{"compound": "Li3MgRh4Zn4", "space_group": "Cm, #8", "method": "vdW-DF3-opt1", "density of states within about 0.4 eV of the Fermi level [states/eV per atom]": 0.464}
{"compound": "La4PTe2Se", "space_group": "P2/m, #10", "method": "HSE06", "bulk modulus [GPa]": 65}
{"compound": "WTeO6", "space_group": "P-3, #147", "method": "HSEsol", "calculated band gap [eV]": 2.91}
{"compound": "Ti2NiAl2", "space_group": "R3m", "method": "PBEsol", "volume [Å³ per atom]": 15.0}